| Formula | Symmetry | Case | observed | Theory | Remark | Result |
|---|---|---|---|---|---|---|
| LiZrNiIn | F-43m | Cu substituting for Ni, 1 in 8 | - | mBEEF | - | calculated widest DOS gap near the Fermi level EF 0.562 eV; calculated E_gap (HOMO-LUMO) 0.000 eV |
| actinium oxide | P-3m1, trigonal | - | - | GGA-PBEsol | - | calculated widest DOS gap near the Fermi level EF 3.539 eV; calculated E_gap (HOMO-LUMO) 3.539 eV |
| In2AlAs3 | P1 | Ga substituting for In (site 1 of 4), 1 in 12 | - | r²SCAN | - | calculated widest DOS gap near the Fermi level EF 0.798 eV; calculated E_gap (HOMO-LUMO) 0.798 eV |
| anatase (titanium dioxide) | - | Lu substitutional on Ti (Lu_Ti), 1 of 10 replaced | undoped TiO2 (anatase, I41/amd): band gap 3.2 eV (bulk value) | GGA-PBEsol | - | calculated widest DOS gap near the Fermi level EF 2.142 eV; calculated E_gap (HOMO-LUMO) 0.000 eV |
| SnGe9Si2 | P-4m2, tetragonal | - | - | SCAN | - | calculated widest DOS gap near the Fermi level EF 0.213 eV; calculated E_gap (HOMO-LUMO) 0.213 eV |
| chalcopyrite cadmium tin phosphide | I-42d, tetragonal | Pt substitutional on Sn (Pt_Sn), 1 of 8 replaced | CdSnP2 (chalcopyrite, I-42d): band gap 1.16 eV (300 K, direct, undoped) | HSE | - | calculated widest DOS gap near the Fermi level EF 0.247 eV; calculated E_gap (HOMO-LUMO) 0.000 eV |
| Ge3P4 | P-43m, cubic | - | - | HSE | - | calculated widest DOS gap near the Fermi level EF 0.809 eV; calculated E_gap (HOMO-LUMO) 0.809 eV |
| Mg3Pb4S3Se4 | Cm, monoclinic | Sb substitutional on Se (Sb_Se) (site 4 of 4), 1 of 12 replaced | - | r²SCAN | doubtful: the moment doesn't fit the electron count, so bands are partly filled on this k-mesh | calculated widest DOS gap near the Fermi level EF 0.503 eV; calculated E_gap (HOMO-LUMO) 0.000 eV |
| CsKNaP | P-3m1 | neutral K vacancy, 32-atom cell | - | HSE | - | calculated widest DOS gap near the Fermi level EF 0.848 eV; calculated E_gap (HOMO-LUMO) 0.000 eV; total magnetic moment per cell 1 Bohr magnetons; largest local spin magnetic moment μ_spin 0.171 Bohr magnetons |
| 2H-ScCuO2 | - | W substitutional on Sc (W_Sc), 1 of 8 replaced | undoped ScCuO2 (phase not stated): optical gap 3.3 eV | TASK | - | calculated widest DOS gap near the Fermi level EF 1.542 eV; calculated E_gap (HOMO-LUMO) 1.542 eV |
| strontium zirconium selenide | Pnma, orthorhombic | Cl substitutional on Se (Cl_Se) (next to 3 Zr), 1 of 24 replaced | - | HSE | - | calculated widest DOS gap near the Fermi level EF 0.697 eV; calculated E_gap (HOMO-LUMO) 0.000 eV |
| NiVO4 | Imma | Ta substituting for V, 1 in 6 | - | M08-HX | - | calculated widest DOS gap near the Fermi level EF 5.291 eV; calculated E_gap (HOMO-LUMO) 5.291 eV; total magnetic moment per cell 6 Bohr magnetons; largest local spin magnetic moment μ_spin 0.943 Bohr magnetons |
| LiH2N | - | Ni substitutional on Li (Ni_Li) in a sheet, Ni doping level: 25% | - | HSE | - | calculated widest DOS gap near the Fermi level EF 3.402 eV; calculated E_gap (HOMO-LUMO) 3.402 eV; total magnetic moment per cell 1 Bohr magnetons; largest local spin magnetic moment μ_spin 0.979 Bohr magnetons |
| MgZn4S4Se | Imm2, orthorhombic | - | - | HSE | - | calculated widest DOS gap near the Fermi level EF 3.084 eV; calculated E_gap (HOMO-LUMO) 3.084 eV |
| Li2ZnGeO4 | Pmn21 | neutral Ge vacancy, 32-atom cell | - | DD-r2SCANH | doubtful | calculated widest DOS gap near the Fermi level EF 4.803 eV |
| GeSi3 | Pm, monoclinic | neutral missing Si atom (v_Si) (site 2 of 12), supercell size: 32 atoms | - | LDA | - | calculated widest DOS gap near the Fermi level EF 0.388 eV; calculated E_gap (HOMO-LUMO) 0.388 eV |